First-principles data

Task: estimate the HSE06 result for the TiMnIrGe(111) surface in No. 216 (Mn-terminated, with Ge beneath, from the bulk band edges).
Answer: VBM depth below vacuum 3.43 eV

Task: estimate the HSE06 result for a (110)-oriented surface of BiF5 (bismuth pentafluoride) in No. 87 (F-terminated, with F and BiF beneath, from the bulk band edges).
Answer: VBM depth below vacuum 12.24 eV